orthorhombic Cs2IrOCl5(001) surface (Cmcm), 8.6 Å thick film; LDA (remark: doubtful: it includes the strain energy of another functional's geometry); surface energy per unit area: 0.16 J m-2
cubic intermetallic MgLaCuZn(110) surface (F-43m), 7.3 Å thick film; r²SCAN+D4+SOC; surface energy per unit area: 1.06 J m-2
tetragonal Ti4GeSi(101) surface (P4/mcc), 3.9 Å thick film; PBEsol; surface energy per unit area: 2.17 J m-2
rhombohedral magnesium hafnium arsenide MgHfAs2(10-10) surface (R-3m), 4.4 Å thick film; HSE06 (remark: doubtful: it includes the strain energy of another functional's geometry); surface energy per unit area: 0.97 J m-2
monoclinic cesium strontium zinc selenide Cs2SrZn2Se4(010) surface (C2/m), 8.4 Å thick film; PET-OMAD-S (machine-learned potential); surface energy per unit area: 0.44 J m-2
tetragonal barium indium oxide Ba2InO4(001) surface (I4/mmm), 6.6 Å thick film; PBEsol; surface energy per unit area: 0.55 J m-2
YHfIr2 (P4/mmm), (110) surface, 9.1 Å film; HSE06 (remark: doubtful: it includes the strain energy of another functional's geometry); surface energy per unit area: 1.67 J m-2
trigonal intermetallic La2Au6Al(11-20) surface (P-3m1), 12.5 Å thick film; WC (remark: doubtful: it includes the strain energy of another functional's geometry); surface energy per unit area: 1.22 J m-2
tetragonal intermetallic Fe2Ir3Zn(110) surface (P4/mmm), 7.6 Å thick film; HSE06 (remark: doubtful: it includes the strain energy of another functional's geometry); surface energy per unit area: 2.25 J m-2
cubic tantalum zinc nitride Ta3Zn2N(001) surface (P4_132), 6.9 Å thick film; WC (remark: doubtful: it includes the strain energy of another functional's geometry); surface energy per unit area: 2.96 J m-2
trigonal TiSi2C3(11-20) surface (P3m1), 4.7 Å thick film; vdW-DF3-opt1 (remark: doubtful: it includes the strain energy of another functional's geometry); surface energy per unit area: 2.65 J m-2
Co2ZnSi (P4/mmm), (110) surface, 11.4 Å film; SevenNet-l3i5 (machine-learned potential); surface energy per unit area: 1.51 J m-2
monoclinic magnesium lead selenide MgPb4Se5(100) surface (C2/m), 6.1 Å thick film; PBEsol; surface energy per unit area: 0.45 J m-2
tetragonal titanium tin carbide Ti3SnC(100) surface (P4/mbm), 8.9 Å thick film; HSE06 (remark: doubtful: it includes the strain energy of another functional's geometry); surface energy per unit area: 2.07 J m-2
CrRu2 (Pnma), (100) surface, 5.1 Å film; r²SCAN+rVV10 (remark: doubtful: it includes the strain energy of another functional's geometry); surface energy per unit area: 3.34 J m-2
hexagonal nickel silicide Ni2Si(10-10) surface (P-62m), 5.5 Å thick film; MACE-MPA-0 (machine-learned potential); surface energy per unit area: 2.37 J m-2
monoclinic magnesium cadmium mercury telluride MgCdHgTe3(010) surface (Cm), 9.2 Å thick film; MACE-MPA-0 (machine-learned potential); surface energy per unit area: 0.17 J m-2
tetragonal intermetallic Fe2Pd3Au(110) surface (P4/mmm), 7.7 Å thick film; r2SCAN; surface energy per unit area: 1.68 J m-2
VPd (Pnma), (100) surface, 13.8 Å film; HSE06 (remark: doubtful: it includes the strain energy of another functional's geometry); surface energy per unit area: -0.05 J m-2
rhombohedral intermetallic MgZr3Rh4(11-20) surface (R-3m), 9.1 Å thick film; HSE03 (remark: doubtful: it includes the strain energy of another functional's geometry); surface energy per unit area: 1.51 J m-2
tetragonal intermetallic Ag8Sn(001) surface (I4/mmm), 8.1 Å thick film; PBEsol; surface energy per unit area: 1.02 J m-2
Sr2RuCuO6 (I4/m), (100) surface, 7.9 Å film; MACE-MPA-0 (machine-learned potential); surface energy per unit area: 0.68 J m-2
hexagonal tantalum tungsten nitride TaW3N4(11-20) surface (P-6m2), 7.2 Å thick film; r2SCAN; surface energy per unit area: 2.11 J m-2
tetragonal gallium telluride Ga2Te5(101) surface (I4/m), 20.6 Å thick film; LDA (remark: doubtful: it includes the strain energy of another functional's geometry); surface energy per unit area: 0.40 J m-2
trigonal Eu2O2S(10-11) surface (P-3m1), 8.9 Å thick film; HSE06 (remark: doubtful: it includes the strain energy of another functional's geometry); surface energy per unit area: 1.58 J m-2
tetragonal intermetallic CrCuAl(101) surface (P4/nmm), 8.3 Å thick film; SevenNet-l3i5 (machine-learned potential); surface energy per unit area: 2.06 J m-2
TlI3 (Pnma), (010) surface, 9.3 Å film; PBEsol; surface energy per unit area: 0.07 J m-2
IrSn4 (Ccce), (010) surface, 23.0 Å film; vdW-DF-cx (remark: doubtful: it includes the strain energy of another functional's geometry); surface energy per unit area: 0.86 J m-2
tetragonal Cd3Zn2SeTe4(100) surface (I-4m2), 8.8 Å thick film; HSE06; surface energy per unit area: 0.22 J m-2
trigonal InAlBP3(11-20) surface (P3m1), 7.4 Å thick film; HSE06; surface energy per unit area: 0.42 J m-2
monoclinic intermetallic Pd2Au2Cu(110) surface (C2/m), 10.6 Å thick film; HSE06 (remark: doubtful: it includes the strain energy of another functional's geometry); surface energy per unit area: 1.38 J m-2
monoclinic calcium nickel germanide Ca2Ni2Ge(010) surface (C2/c), 11.0 Å thick film; PBEsol; surface energy per unit area: 1.12 J m-2